Simulation summary

WC gives ordered Cd0.5Mg0.5S [#123] (remark: doubtful: the gap is so narrow that the bands may be crossed or inverted) a calculated energy band gap of 0.08 eV. vdW-DF-C09 predicts that NiSnF6 [#148] (-3% uniaxial strain along [0001]) (remark: doubtful: it relaxed to a cell whose proportions differ from the given one's by over 8%) has a largest on-site spin moment of 1.660 Bohr magnetons, an energy relative to the unstrained structure of 2.024 meV per atom and a uniaxial tensile stress (negative in compression) of -1.800 GPa. vdW-DF-C09 gives Ba3AlO [#221] a formation energy of -1.31 eV per atom. PBEsol+D3(BJ) predicts that Cu3PS4 [Pmn21] has a calculated smallest valence-to-conduction band gap at the same k-point of 1.131 eV.